DFT results

Q: What does RPBE give for a (1 1 0)-oriented surface of tetragonal BeGeSb2 (I-42d) (remark: on (110), with the saddle 0.12 eV below the gas)?
A: The DFT-RPBE H2O dissociation barrier starting from the gas-phase molecule is 0.00 eV.

Q: What does RPBE give for the (001) surface of Ni4Pb3Sn (Pmmn) (remark: on (001), nearest to Ni and Pb)?
A: The DFT-RPBE H2O dissociation barrier starting from the gas-phase molecule is 0.93 eV and the transition-state energy ETS for dissociative adsorption of H2O with the RPBE functional is 0.93 eV.

Q: What does RPBE give for a (0 0 1)-oriented surface of tetragonal Fe3GeNi12 (P4/mmm) (remark: on the Ni side of (001), next to Ni)?
A: The DFT-RPBE H2O dissociation barrier starting from the gas-phase molecule is 0.62 eV, the DFT-RPBE H2O dissociation barrier relative to the adsorbed molecule is 0.73 eV, the transition-state energy ETS for dissociative adsorption of H2O with the RPBE functional is 0.616 eV and the dissociative chemisorption energy of H2O with fragments on neighbouring sites at the RPBE level is -0.25 eV.

Task: estimate the RPBE result for a (1 0 1)-oriented surface of orthorhombic CoGeZr (Pnma) (remark: on (101), with the saddle 0.55 eV below the gas).
Answer: DFT-RPBE H2O dissociation barrier starting from the gas-phase molecule 0.00 eV

Task: estimate the RPBE result for a (10-10)-oriented surface of η-MgZn2 (remark: on (10−10), O next to Mg, H to Zn).
Answer: DFT-RPBE H2O dissociation barrier starting from the gas-phase molecule 0.14 eV, DFT-RPBE H2O dissociation barrier relative to the adsorbed molecule 0.63 eV, transition-state energy ETS for dissociative adsorption of H2O with the RPBE functional 0.14 eV and dissociative chemisorption energy of H2O with fragments on neighbouring sites at the RPBE level -1.14 eV

Q: What does RPBE give for a (0 1 1)-oriented surface of orthorhombic La3Mn4Sn4 (Immm) (remark: on (011), with the saddle 0.10 eV below the gas)?
A: The DFT-RPBE H2O dissociation barrier starting from the gas-phase molecule is 0.00 eV.

Q: What does RPBE give for a (0 0 1)-oriented surface of tetragonal Bi3Tb4Te (I4/mmm) (remark: on the TbBi side of (001), O next to Tb, H to Bi and Tb)?
A: The DFT-RPBE H2O dissociation barrier starting from the gas-phase molecule is 0.44 eV, the DFT-RPBE H2O dissociation barrier relative to the adsorbed molecule is 0.99 eV and the transition-state energy ETS for dissociative adsorption of H2O with the RPBE functional is 0.441 eV.

Task: estimate the RPBE result for a (1 1 0)-oriented surface of tetragonal Fe8Ni (I4/mmm) (remark: on the Fe side of (110), next to Fe).
Answer: DFT-RPBE H2O dissociation barrier starting from the gas-phase molecule 0.52 eV, transition-state energy ETS for dissociative adsorption of H2O with the RPBE functional 0.516 eV and dissociative chemisorption energy of H2O with fragments on neighbouring sites at the RPBE level -1.20 eV

Q: What does RPBE give for the (10-14) surface of HfZrC2 (R-3m) (remark: on (10−14), with the saddle 0.03 eV below the gas)?
A: The DFT-RPBE H2O dissociation barrier starting from the gas-phase molecule is 0.00 eV.